Simulation summary

vdW-DF-cx predicts that Pb2ZnO2Cl2 (C2/m) has a hole conductivity effective mass (directional harmonic mean) of 1.096 m0.

DFT (r2SCAN) predicts that ZnSnPSb (Cc, #9) has a hole conductivity effective mass (directional harmonic mean) of 0.101 m0.

DFT-PBEsol gives AgCdAlTe3 (Cm) (remark: doubtful) a hole conductivity effective mass (directional harmonic mean) of 0.169 m0.

DFT (r2SCAN) gives Sc$_4$Si$_3$GeO$_{14}$ (P1, #1) a hole conductivity effective mass (directional harmonic mean) of 1.970 m0 and an E$_{mix}$ (ref. Sc$_2$Si$_2$O$_7$ and Sc$_2$Ge$_2$O$_7$, both P21/c) of 4.404 meV atom⁻¹.

hybrid DFT (HSE06) gives La$_2$In$_2$Zn$_2$TeSe$_5$ (Pm, #6) a hole conductivity effective mass (directional harmonic mean) of 0.467 m0, a Hill-averaged shear modulus G$_H$ of 12.75 GPa, a Hill-averaged Young's modulus of 30.75 GPa, an E$_{mix}$ (ref. LaInZnTe$_3$ and LaInZnSe$_3$, both P21/m) of 6.354 meV atom⁻¹, a ν$_{VRH}$ of 0.206 and a longitudinal acoustic velocity (polycrystalline average) of 2.625 km/s.

r²SCAN+D3(BJ) gives In$_2$AlGa$_3$Te$_5$Se (Cm, #8) a hole conductivity effective mass (directional harmonic mean) of 0.409 m0 and an E$_{mix}$ (ref. In$_2$Ga$_4$Te$_5$Se and In$_2$Al$_4$Te$_5$Se, both Cm) of -0.360 meV atom⁻¹.

r²SCAN+rVV10 gives a 2D form of Pb$_2$CdO$_2$Cl$_2$ (C2/m, #12) (1 layer) a hole conductivity effective mass (directional harmonic mean) of 2.095 m0.

PBEsol+D3(BJ) gives K$_2$CdGeSe$_2$S$_2$ (C2, #5) (remark: doubtful) a hole conductivity effective mass (directional harmonic mean) of 1.076 m0.